When BaCu3 [P63/mmc] is calculated with r²SCAN, the absorption cross section per unit volume of a small sphere in water from 400 to 700 nm is 24 μm²/μm³ and the absorption cross section per unit volume of a small sphere in water from 700 to 1350 nm is 6.5 μm²/μm³.

When vanadium aluminum boride (VAlB) [Cmcm] is calculated with r²SCAN, the absorption cross section per unit volume of a small sphere in water from 400 to 700 nm is 8.4 μm²/μm³ and the absorption cross section per unit volume of a small sphere in water from 700 to 1350 nm is 4.4 μm²/μm³.

When Y4AuC2S [P-6m2] is calculated with r²SCAN, the absorption cross section per unit volume of a small sphere in water from 400 to 700 nm is 15 μm²/μm³ and the absorption cross section per unit volume of a small sphere in water from 700 to 1350 nm is 3.9 μm²/μm³.

We ran r²SCAN on ZrPdAuZn intermetallic [F-43m] and found that its absorption cross section per unit volume of a small sphere in water from 400 to 700 nm is 21 μm²/μm³ and its absorption cross section per unit volume of a small sphere in water from 700 to 1350 nm is 7.2 μm²/μm³.

When Ag5GaAl intermetallic [Cmcm] is calculated with r²SCAN, the absorption cross section per unit volume of a small sphere in water from 400 to 700 nm is 17 μm²/μm³ and the absorption cross section per unit volume of a small sphere in water from 700 to 1350 nm is 3.2 μm²/μm³.

We ran r²SCAN on Ag2AuSn2 [P-1] and found that its absorption cross section per unit volume of a small sphere in water from 400 to 700 nm is 15 μm²/μm³ and its absorption cross section per unit volume of a small sphere in water from 700 to 1350 nm is 3.2 μm²/μm³.

When Ti3Zn5 [I4/mmm] is calculated with r²SCAN, the absorption cross section per unit volume of a small sphere in water from 400 to 700 nm is 16 μm²/μm³ and the absorption cross section per unit volume of a small sphere in water from 700 to 1350 nm is 5.0 μm²/μm³.

When lanthanum palladium gold germanide (La2PdAuGe2) [P-6m2] is calculated with r²SCAN, the absorption cross section per unit volume of a small sphere in water from 400 to 700 nm is 21 μm²/μm³ and the absorption cross section per unit volume of a small sphere in water from 700 to 1350 nm is 5.4 μm²/μm³.

We ran r²SCAN on Sc2AuIn intermetallic [Fm-3m] and found that its absorption cross section per unit volume of a small sphere in water from 400 to 700 nm is 17 μm²/μm³ and its absorption cross section per unit volume of a small sphere in water from 700 to 1350 nm is 9.0 μm²/μm³.

We ran r²SCAN on Hf2ZrCu6 intermetallic [P6/mmm] and found that its absorption cross section per unit volume of a small sphere in water from 400 to 700 nm is 17 μm²/μm³ and its absorption cross section per unit volume of a small sphere in water from 700 to 1350 nm is 4.0 μm²/μm³.

We ran r²SCAN on DyMgPd [P-62m] and found that its absorption cross section per unit volume of a small sphere in water from 400 to 700 nm is 26 μm²/μm³ and its absorption cross section per unit volume of a small sphere in water from 700 to 1350 nm is 5.5 μm²/μm³.

We ran r²SCAN on Sc4Ir2CuZn intermetallic [R-3m] and found that its absorption cross section per unit volume of a small sphere in water from 400 to 700 nm is 19 μm²/μm³ and its absorption cross section per unit volume of a small sphere in water from 700 to 1350 nm is 8.7 μm²/μm³.

We ran r²SCAN on L12 Mn3Rh [Pm-3m] and found that its absorption cross section per unit volume of a small sphere in water from 400 to 700 nm is 12 μm²/μm³ and its absorption cross section per unit volume of a small sphere in water from 700 to 1350 nm is 3.0 μm²/μm³.

We ran r²SCAN on ZrTi2 intermetallic [Cmcm] and found that its absorption cross section per unit volume of a small sphere in water from 400 to 700 nm is 12 μm²/μm³ and its absorption cross section per unit volume of a small sphere in water from 700 to 1350 nm is 3.6 μm²/μm³.

We ran r²SCAN on yttrium palladium zinc silicide (Y3PdZn3Si2) [P-62m] and found that its absorption cross section per unit volume of a small sphere in water from 400 to 700 nm is 12 μm²/μm³ and its absorption cross section per unit volume of a small sphere in water from 700 to 1350 nm is 5.6 μm²/μm³.

We ran r²SCAN on SrAuSn intermetallic [P-6m2] and found that its absorption cross section per unit volume of a small sphere in water from 400 to 700 nm is 24 μm²/μm³ and its absorption cross section per unit volume of a small sphere in water from 700 to 1350 nm is 6.6 μm²/μm³.

We ran r²SCAN on Ni2TaAl intermetallic [Fm-3m] and found that its absorption cross section per unit volume of a small sphere in water from 400 to 700 nm is 9.9 μm²/μm³ and its absorption cross section per unit volume of a small sphere in water from 700 to 1350 nm is 7.6 μm²/μm³.

When La8SbAs3Te4 [R-3m] is calculated with r2SCAN+rVV10, the absorption cross section per unit volume of a small sphere in water from 400 to 700 nm is 8.3 μm²/μm³ and the absorption cross section per unit volume of a small sphere in water from 700 to 1350 nm is 16 μm²/μm³.

When Ti2PdPtCu2Ga2 [P-4m2] is calculated with r²SCAN, the absorption cross section per unit volume of a small sphere in water from 400 to 700 nm is 11 μm²/μm³ and the absorption cross section per unit volume of a small sphere in water from 700 to 1350 nm is 4.2 μm²/μm³.

We ran r2SCAN+rVV10 on CaLaTeSe [R3m] and found that its absorption cross section per unit volume of a small sphere in water from 400 to 700 nm is 8.4 μm²/μm³ and its absorption cross section per unit volume of a small sphere in water from 700 to 1350 nm is 22 μm²/μm³.

When lanthanum iridium germanide (LaIrGe) [P2_13] is calculated with r²SCAN, the absorption cross section per unit volume of a small sphere in water from 400 to 700 nm is 15 μm²/μm³ and the absorption cross section per unit volume of a small sphere in water from 700 to 1350 nm is 4.2 μm²/μm³.

We ran r2SCAN+rVV10 on Sc5SnBi4 intermetallic [I4/m] and found that its absorption cross section per unit volume of a small sphere in water from 400 to 700 nm is 13 μm²/μm³ and its absorption cross section per unit volume of a small sphere in water from 700 to 1350 nm is 6.4 μm²/μm³.

When Ag5Al intermetallic [P2/m] is calculated with r²SCAN, the absorption cross section per unit volume of a small sphere in water from 400 to 700 nm is 22 μm²/μm³ and the absorption cross section per unit volume of a small sphere in water from 700 to 1350 nm is 1.9 μm²/μm³.

We ran r²SCAN on Mg3PdCu intermetallic [Cmcm] and found that its absorption cross section per unit volume of a small sphere in water from 400 to 700 nm is 22 μm²/μm³ and its absorption cross section per unit volume of a small sphere in water from 700 to 1350 nm is 2.7 μm²/μm³.